With r²SCAN, we obtain for the Sn-Ga pair (SnZn–GaZn) in wurtzite zinc(II) oxide [P6$_3$mc, no. 186] a lowest energy found at a separation of 4.56 Å relative to the nearest-neighbor pair (charge state +3) of -0.20 eV.
Calculations on Mg on Zr's site next to Ta on Zr's site in monoclinic ZrO2 [P21/c] with r²SCAN yield a lowest energy found at a separation of 4.56 Å relative to the nearest-neighbor pair (charge state -1) of 0.21 eV.
Calculations on the Cd-Al pair (CdGa–AlGa) in wurtzite gallium(III) nitride with r²SCAN yield a lowest energy found at a separation of 4.5 Å relative to the nearest-neighbor pair (charge state -1) of 0.04 eV.
Calculations on the N-Al pair (NC–AlSi) in zinc-blende silicon carbide with r²SCAN yield a lowest energy found at a separation of 3.61 Å relative to the nearest-neighbor pair (charge state 0) of 0.67 eV.
Calculations on Be on Ga's site next to Hf on Ga's site in beta-Ga2O3 [C2/m] with r²SCAN yield a lowest energy found at a separation of 4.47 Å relative to the nearest-neighbor pair (charge state 0) of 0.30 eV.
With r²SCAN, we obtain for the Re-Cl pair (ReW–ClSe) in 2H-tungsten diselenide a lowest energy found at a separation of 4.14 Å relative to the nearest-neighbor pair (charge state +2) of -0.28 eV, a lowest energy found at a separation of 4.81 Å relative to the nearest-neighbor pair (charge state +2) of -0.58 eV and a lowest energy found at a separation of 5.28 Å relative to the nearest-neighbor pair (charge state +2) of -0.30 eV.
With r²SCAN, we obtain for As on Ga's site next to Si on Ga's site in zinc-blende GaAs [F-43m] a lowest energy found at a separation of 5.67 Å relative to the nearest-neighbor pair (charge state +3) of -0.17 eV.
With r²SCAN, we obtain for the Ba-Al pair (BaHf–AlHf) in m-hafnia a lowest energy found at a separation of 4.54 Å relative to the nearest-neighbor pair (charge state -3) of 0.87 eV.
With r²SCAN, we obtain for the Sn-Bi pair (SnSi–BiSi) in diamond cubic silicon a lowest energy found at a separation of 3.85 Å relative to the nearest-neighbor pair (charge state +1) of 0.05 eV, a lowest energy found at a separation of 4.52 Å relative to the nearest-neighbor pair (charge state +1) of -0.01 eV and a lowest energy found at a separation of 5.45 Å relative to the nearest-neighbor pair (charge state +1) of 0.01 eV.
Calculations on Mg on Al's site next to Zn on Al's site in α-Al2O3 [R-3c] with r²SCAN yield a lowest energy found at a separation of 3.85 Å relative to the nearest-neighbor pair (charge state -2) of -0.18 eV.
Calculations on an In-vacancy complex (VGe–InGe) in germanium-I with r²SCAN yield a lowest energy found at a separation of 4.71 Å relative to the nearest-neighbor pair (charge state -1) of 1.40 eV and a lowest energy found at a separation of 5.68 Å relative to the nearest-neighbor pair (charge state -1) of 1.38 eV.
With r²SCAN, we obtain for Be on Al's site next to Hf on Al's site in wurtzite AlN [P63mc] a lowest energy found at a separation of 4.37 Å relative to the nearest-neighbor pair (charge state 0) of 0.29 eV.
Calculations on the Ti-Se pair (TiMo–SeS) in molybdenite (molybdenum disulphide) [P6$_3$/mmc, no. 194] with r²SCAN yield a lowest energy found at a separation of 3.98 Å relative to the nearest-neighbor pair (charge state -2) of -0.05 eV, a lowest energy found at a separation of 4.61 Å relative to the nearest-neighbor pair (charge state -2) of -0.06 eV and a lowest energy found at a separation of 5.08 Å relative to the nearest-neighbor pair (charge state -2) of -0.02 eV.
With r²SCAN, we obtain for Hf on Al's site next to a vacancy of Al in rhombohedral LaAlO3 [R-3c] a lowest energy found at a separation of 5.36 Å relative to the nearest-neighbor pair (charge state -2) of -0.25 eV and a lowest energy found at a separation of 5.37 Å relative to the nearest-neighbor pair (charge state -2) of -0.26 eV.